Calculated properties

Q: What does DFT-r2SCAN give for Pt₂SrSb₂ (space group I4/mmm, No. 139)?
A: The volume-specific absorption cross-section σ_abs/V of a small sphere in H₂O (400–700 nm) is 21 μm²/μm³ and the volume-specific absorption cross-section σ_abs/V of a small sphere in H₂O (700–1350 nm) is 7.9 μm²/μm³.